r2SCAN gives InW3 in Fm-3m a density of states within about 0.2 eV of the Fermi level of 0.664 states/eV per atom, a mean Fermi velocity of 4.304 10⁵ m/s, a shear modulus (Hill average) of 57.83 GPa, a Young's modulus (Hill average) of 161.4 GPa, an elastic constant C11 of 271.2 GPa and an elastic constant C12 of 249.8 GPa.

PBEsol gives Ru3Cu4Al3 in Pm (at 5 GPa) a density of states within about 0.2 eV of the Fermi level of 0.498 states/eV per atom.

r2SCAN gives PtSi2Ti in Pmn21, no. 31 a density of states within about 0.2 eV of the Fermi level of 0.398 states/eV per atom.

PBE predicts that manganese in Fm-3m, no. 225 (under 2 GPa pressure) (remark: doubtful) has a density of states within about 0.2 eV of the Fermi level of 1.472 states/eV per atom and a mean Fermi velocity of 4.012 10⁵ m/s.